When tetragonal Hg2GeTe4 (I-4) is calculated with r²SCAN+D4, the shear modulus is 16 GPa and the Young's modulus is 41 GPa. When monoclinic CoRuSe4 (P21/c) is calculated with DFT (r2SCAN), the shear modulus is 74 GPa and the Young's modulus is 181 GPa.